initially unpassivated ruthenium (10-10) surface with chlorine adsorbed to an areal density of 17.4 atoms/nm², 0.92 nm² cell
functional: r²SCAN+rVV10
remark: a rebuilt layer, which a real surface needn't reach; from a provisional projection; its electronic state is in doubt; r2SCAN+rVV10's magnetism here may be an artefact
⟨ICOHP⟩ of intact Ru–Ru back bonds, before modification, surface Ru sites taking up 1 added Cl: -1.54 eV
avg. ICOHP (Ru–Ru back bonds, intact), after modification, surface Ru bound to 1 added Cl: -1.58 eV